Calculated properties

HfO2 in P21/c, baddeleyite, a < b < c, β = 100°, uniaxial tensile stress along [100]
functional: DFT (r2SCAN)
shortest Hf-O distance (among the unstrained crystal's neighbours, at the highest stress): 2.06 Å
longest Hf-O distance (among the unstrained crystal's neighbours, at the highest stress): 2.29 Å
shortest O-O distance (among the unstrained crystal's neighbours, at the highest stress): 2.54 Å
longest O-O distance (among the unstrained crystal's neighbours, at the highest stress): 2.65 Å